GaN, substitutional silicon on the gallium site neighboring hydrogen in an interstitial position, charge 0, Cs symmetry, local vibrational mode: the 11th highest of 11, in a phonon gap by r2SCAN (remark: its lab check passed, but had no case like this) → harmonic wavenumber ν̃ 393 cm^-1, harmonic frequency with the defect's ²⁸Si replaced by ³⁰Si 386 cm^-1
a-InGaO (In:Ga = 1:2), O atom (bonded to 3 Ga at 1.84 to 1.96 Å) (the higher in coupling of 2 such), sample 2, generated by quenching, no defect introduced by HSE06 on r2SCAN geometries (remark: such values missed their lab check; a learned potential made the glass) → C_Q (e²qQ/h) of ¹⁷O 6.58 MHz
GaAs, ruthenium in an interstitial position, lowest-energy configuration for each charge state by DD-r2SCAN → (+/0) thermodynamic transition level above the valence band edge 0.53 eV, pressure coefficient of the (+1/0) transition level relative to the valence band maximum 13 meV/GPa, pressure coefficient of the depth of the (+1/0) charge transition level below the conduction band edge 101 meV/GPa
amorphous In-Ga-Zn oxide (In:Ga:Zn = 4:1:1), In atom (bonded to 6 O; 3.70 Å from the defect) at an O vacancy holding one H (charge -1; as H on metal; the missing O was bonded to 1 In and 2 Ga; nearest metals Zn at 1.7 Å, In at 1.8 Å, In at 2.3 Å, In at 2.4 Å and Ga at 3.5 Å) by LAK on r2SCAN geometries (remark: such values missed their lab check, which had only other elements; a learned potential made the glass; metals trap two of the electrons, and in HSE06 such forms are almost never as stable as charge +1) → indium-115 quadrupolar coupling C_Q -158 MHz
clean C54-TiSi₂(001), C atom (bonded to 2 H and C, and to Si and Ti of the surface; one of 2 alike) of intact adsorbed C2H4, at a coverage of 0.64/nm² by r2SCAN on r2SCAN+rVV10 geometries (remark: the thin slab distorts; the surface is metastable, as it has a lower form) → Bader charge on C in the ground state -0.59 e, final-state Bader charge of C, including the core-hole charge -1.29 e, adsorbate Bader electron gain in the core-hole state (overstates charge transfer) 0.51
pristine W(110), F atom (in F4Mo; bonded to Mo) of reacted MoF6 (split into F4Mo (on W) and 2 × F (on W)), at a coverage of 0.88/nm² by r2SCAN on r2SCAN+rVV10 geometries (remark: other products may be lower) → Bader charge on F in the ground state -0.62 e, final-state Bader charge of F, including the core-hole charge 0.01 e, adsorbate Bader electron gain in the core-hole state (overstates charge transfer) 0.77
the gas-phase ion-pair formation e⁻ + SiF2Cl2 → SiF2Cl⁺ + Cl⁻ + e⁻ by PBE0-D3(BJ)//ωB97X-D3(BJ) (remark: not checked against measurements) → thermodynamic threshold energy at 0 K 9.95 eV
monoclinic (P21/c) Hf0.5Zr0.5O2 with Ga on 6.25% of the cation sites and compensating vacancies on 1.56% of the O sites, clamped to the polar phase's (001) plane at +2% biaxial strain, in its own lowest orientation, one quasi-random Hf15Zr15Ga2O63 cell by PBEsol (remark: not checked against measurements) → calculated bandgap energy (counting any defect levels) 3.70 eV
bare TiN(100) surface, reaction MoOCl4 → MoOCl3* + Cl* at a full inhibitor layer of aniline (bound by aniline → C6H6N* + ½ H2; 4.5 per nm²), 10 Pa gas pressure, 1.78 nm² cell by transition-state theory on rev-vdW-DF2//r2SCAN+rVV10 (remark: not checked against measurements; an unconfirmed saddle; its electronic state is in doubt; other bonds change too; the adsorbed precursor is ionized, so this holds only at about one per cell; the product can fall back, so it assumes a further step that takes 1 s; the top may be a constrained point on the way into the layer; with estimated vibrations) → log10 of the net turnover frequency in s⁻¹ at 250 °C, neglecting competing reactions -9.9, log10 of the net turnover frequency in s⁻¹ at 400 °C, neglecting competing reactions -10.9, log10 of the net turnover frequency in s⁻¹ at 550 °C, neglecting competing reactions -11.6
OH-terminated amorphous Al₂O₃ (7.2 OH nm⁻²), (cyclopentadienyl)trimethoxohafnium adsorbed, 1.11 nm² supercell by r2SCAN+rVV10 (remark: one patch of a glass that a learned potential made; the slab has a lower form) → change in the cell's dipole moment on adsorption (positive if its positive end points outward) 0.17 e Å, shift in the adsorption energy due to zero-point vibrations 0.13 eV, harmonic entropy change of adsorption, ΔS_ads(250 °C, 1 bar) -285 J/(mol K)
F-substituted β-Si₃N₄(0001) (rearranged, initially clean, 1.3 N replaced per nm², 3 F per replaced N), reaction N(surface) + 3/2 F2(g) → 3 F(surface) + 1/2 N2(g), 1.50 nm² surface cell by rev-vdW-DF2//r2SCAN+rVV10 (remark: not checked against measurements; a rebuilt layer, which a real surface needn't reach; its edge-sharing tetrahedra may be unusually reactive) → average ΔE of reaction over the coverage range from zero to the present coverage -15.32 eV
defect complex of an oxygen vacancy and an added hydrogen atom near the a-Al₂O₃/a-InGaZnO₄ heterointerface, depth in a-InGaZnO₄ = 2.5 Å, relative to interface 2 by HSE06 (remark: one site in one model; a nearby site is lower; a lower state of another sort isn't counted; a lower structure may be missing; the passivant doesn't stay bonded at the defect; includes a wider rearrangement of the stack; its depth differs with its charge; not checked against measurements) → energy change on passivation, atoms exchanged with H₂ molecules, Fermi level at midgap of amorphous InGaZnO₄ (negative if exothermic) -2.75 eV
initially bare Si0.5Ge0.5(100), with buckled dimers (p(2×2)), after adsorbing 9.8 Br per nm², 1.23 nm² surface cell by r2SCAN+rVV10 (remark: a rebuilt layer, which a real surface needn't reach; one random arrangement of the alloy) → nbb,broken per simulation cell 7
β-PbF2(111), reaction Pb* + F* + Si(CH3)3(OCH3)(g) → Pb(OCH3)* + SiF(CH3)3(g) at a top Pb atom (originally bonded to 7 F), 1.35 nm² cell by RPBE//r2SCAN+rVV10 (remark: not checked against measurements) → reaction energy of the ligand uptake step 1.29 eV
O vacancy holding one H in amorphous In-Ga oxide (In:Ga = 3:1), mean over sites, EF = Ec, versus ½O₂ and ½H₂ by r2SCAN (remark: a learned potential made the glass; not checked against measurements; some of its traps are shallow in r2SCAN, and may ionise in a larger cell) → E^f (q = -1) 5.30 eV
Si-terminated tetragonal WSi₂(112) with an adlayer of H atoms, surface cell area 1.24 nm² by rev-vdW-DF2 → surface work function at 7.2 adsorbates/nm² 4.82 eV, mean atoms-in-molecules (Bader) net charge per adsorbate at 7.2 per square nanometre -0.52 e, surface work function at 9.6 adsorbates/nm² 4.68 eV, mean atoms-in-molecules (Bader) net charge per adsorbate at 9.6 per square nanometre -0.47 e, surface work function at 12.1 adsorbates/nm² 4.21 eV, mean atoms-in-molecules (Bader) net charge per adsorbate at 12.1 per square nanometre -0.49 e
Al,Ti-codoped polar orthorhombic (Pca2_1) Hf₀.₅Zr₀.₅O₂ with Al on 12.5% and Ti on 6.25% of the cation sites and compensating vacancies on 3.12% of the O sites, zero external stress, random alloy modelled by one Hf₁₃Zr₁₃Al₄Ti₂O₆₂ SQS by r2SCAN+rVV10 (remark: a more distorted form of the stress-free polar phase is lower) → mean static k value at fixed strain 23.4, static dielectric constant for E ∥ a (long axis), clamped cell 19.6, ε22^S (static) 24.7, low-frequency dielectric constant along [001], the polar axis, at constant strain 25.9
clean Si(001)-(2×1) modelled with a four-dimer supercell, reaction Si2H6(g) → SiH3* + SiH3* (dissociative adsorption; the two halves go to facing atoms of two dimer rows) at whichever two nearby dimer atoms give the lowest path (bare Si and bare Si), 1.18 nm² surface cell by r2SCAN+rVV10 → zero-point energy correction to the activation energy from the adsorbed state 0.00 eV, ZPE correction to the apparent activation barrier, measured from the separated reactants 0.03 eV, zero-point energy correction to the adsorption energy before reaction 0.02 eV
α-quartz SiO2 in P3221, interstitial H next to interstitial O, charge +1, C1 symmetry, local vibrational mode: the 2nd highest of 3, a bend or wag of H across its bond to O by PBEsol at r2SCAN's lattice → harmonic wavenumber ν̃ 1480 cm^-1
the gas-phase reaction Mg(NMe2)2 → Mg(NMe2) + NMe2 by PBE0-D3(BJ) (remark: not checked against measurements) → BDE at 298 K 256.9 kJ/mol, entropy of reaction at 298 K and 1 bar 180 J/(mol K)
gas-phase dissociative electron attachment e⁻ + GeCl4(NMe3) → GeCl3(NMe3) + Cl⁻ by ωB97M-V//ωB97X-D3(BJ) (remark: not checked against measurements) → thermodynamic threshold energy at 0 K -0.33 eV
substitutional C on Si sites at the CoSi(001)/TiN(111) interface (B20 CoSi, Ti-terminated TiN), one solute atom per 1.15 nm², with TiN strained 1.5% and -2.4% to fit a 6:15 surface-cell match at 0° rotation by r2SCAN (remark: not checked against measurements; an idealized interface, with no sites tried inside the TiN; may not be fully relaxed; the host has moments that may be an artifact; the interface was relaxed in a higher electronic state; the conductor would break within itself first) → energy to move a solute from a substitutional site in bulk CoSi to the CoSi fracture surface (negative if bound) -1.46 eV
gas-phase reaction SnCl3(acac) → SnCl2(acac) + Cl, acac: acetylacetonato by PBE0-D3(BJ) → BDE at 298 K 336.5 kJ/mol, entropy of reaction at 298 K and 1 bar 143 J/(mol K)
slab model of the orthorhombic Pca21 HfO₂ (111) surface (free-standing, 5 cation layers), polar axis: c, biaxial strain: +3%, adsorbates: none by r2SCAN+rVV10 (remark: not checked against measurements; includes the effect of the field from its faces' net charge) → slab excess energy over the equally strained bulk, divided by the combined area of both faces 1.783 J m-2, formation energy from unstrained monoclinic (P21/c) bulk 643.1 meV per cation